DFT results

Q: What does r2SCAN+rVV10 with HSE06 band edges give for C_{Pb} in rock salt PbSe in #225 (remark: a further charge may be stable; this method missed its lab check)?
A: The highest thermodynamically stable charge state is 2 e.

Q: What does HSE06-D3(BJ)//r2SCAN+rVV10 give for the reaction Sc* + 3 F* + 2 Hdmae(g) → Sc vacancy + ScF(dmae)2(g) + 2 HF(g) (dmae = 2-dimethylaminoethoxide) at a top Sc atom (originally bonded to 5 F) on ScF3(100) at its fivefold site (1.62 nm² cell) (remark: r2SCAN+rVV10 missed its lab check on which materials etch; includes a rearrangement of the surface; the vacancy's form may be peculiar to r2SCAN+rVV10)?
A: The total reaction energy per atom removed is 5.24 eV.

Q: What does ωB97M-V/SMD//B3LYP-D4 give for the second intermediate in the aqueous cleavage of the Si-H bond of Si(OSiH3)2(SiH3)-H (a cluster model of silicon's native oxide) by OH⁻ with N(CH3)4⁺ (3 further explicit waters, etchant at 1 mol/L, its parts already together, associative path; at this point: with the bond broken and a new group on the center)?
A: The IAO atomic charge at the Si centre is 1.53 e and the IAO-derived partial atomic charge on the H being displaced is -0.50 e.

Q: What does DFT (r2SCAN) give for tetragonal TiO2 in #141 (anatase structure, in tension along [001], other stresses relaxed) (remark: past the first instability in r2SCAN)?
A: The strain perpendicular to both the pulling direction and [100] at 17.5% axial extension is -5.1 %, the strain perpendicular to both the pulling direction and [100] at 20% axial extension is -5.7 %, the strain perpendicular to both the pulling direction and [100] at 22.5% axial extension is -6.3 % and the strain perpendicular to both the pulling direction and [100] at 25% axial extension is -6.9 %.